DFT results

Task: estimate the HSE06 result for tetragonal YNi2SiGe [P4/nmm] (superlattice with 1/1 periodicity).
Answer: formation energy -0.83 eV/atom

Q: What does PBEsol give for Pt10CdIn [Cmmm] (2 + 2 superlattice)?
A: The theoretical band-gap energy is 0.00 eV.

Task: estimate the SCAN+rVV10 result for orthorhombic MgSiAsP [I212121] (superlattice with 1/1 periodicity).
Answer: volume 21.8 Å³ per atom

Task: estimate the PET-OMat-S (machine-learned potential) result for monoclinic niobium iridium platinum silicide (Nb2IrPtSi2) [P21/c] (superlattice with 2/2 periodicity).
Answer: Voigt–Reuss–Hill shear modulus 104.2 GPa, polycrystalline Young's modulus (Hill) 271.4 GPa, Poisson's ratio (Voigt–Reuss–Hill average) 0.302, longitudinal sound speed in the polycrystalline material 5.666 km/s, S-wave velocity of the polycrystalline material 3.018 km/s and Debye temperature from elastic wave velocities 405.1 K

Task: estimate the MACE-MPA-0 (machine-learned potential) result for monoclinic ordered Ba0.5Sr0.5O2 [C2/m] (superlattice with 1/1 periodicity).
Answer: Voigt–Reuss–Hill shear modulus 38.92 GPa, polycrystalline Young's modulus (Hill) 100.6 GPa, highest zone-center phonon frequency of the computed cell 899.8 cm⁻¹, Poisson's ratio (Voigt–Reuss–Hill average) 0.292, longitudinal sound speed in the polycrystalline material 5.164 km/s and S-wave velocity of the polycrystalline material 2.799 km/s

Q: What does r²SCAN give for tetragonal intermetallic SrZnIn2Sn [I4mm]?
A: The a-axis lattice constant is 4.785 Å, the unit cell dimension c is 11.62 Å, the ρ is 6.260 g/cm3, the average distance from each atom to its closest neighbor is 2.863 Å and the average Sn nearest-neighbor distance is 2.625 Å.

Task: estimate the r²SCAN result for Nb2NiRu [Pmmm] (3 + 3 superlattice).
Answer: volume 14.9 Å³ per atom

Task: estimate the HSE06+D3(BJ) result for monoclinic hafnium zirconium titanium telluride (HfZrTi2Te8) [P21/m] (superlattice with 2/2 periodicity).
Answer: theoretical band-gap energy 0.00 eV

Q: What does PET-MAD-S 1.6 (machine-learned potential) give for Mo2AlN [P-6m2]?
A: The formation energy is -0.39 eV/atom.

Q: What does r2SCAN+SOC give for monoclinic intermetallic Sc3CuPt [P2/c] (superlattice with 2/2 periodicity)?
A: The DOS near EF (about ±0.4 eV) is 0.761 states/eV per atom.

Q: What does HSE06 give for monoclinic Sr2Ag2Pd2ZnGe3 [P2] (superlattice with 2/2 periodicity)?
A: The volume is 20.9 Å³ per atom.

Q: What does MACE-MPA-0 (machine-learned potential) give for CrPt [P4/mmm]?
A: The formation energy is -0.15 eV/atom.

Task: estimate the r²SCAN result for tetragonal lanthanum platinum gallium nitride (LaPtGaN) [P4/nmm].
Answer: a-axis lattice constant 3.972 Å, unit cell dimension c 8.949 Å, ρ 9.824 g/cm3, average distance from each atom to its closest neighbor 2.173 Å and avg. distance from Pt to its 8 NNs 2.647 Å

Task: estimate the r²SCAN result for tetragonal intermetallic PtMn2Ni2 [P4/m] (superlattice with 1/1 periodicity).
Answer: formation energy -0.36 eV/atom

Task: estimate the HSE06 result for orthorhombic Cu2SnSTe2 [Imm2].
Answer: theoretical band-gap energy 0.00 eV

Q: What does optPBE-vdW give for cubic intermetallic NbIr3 [Pm-3m]?
A: The theoretical band-gap energy is 0.00 eV.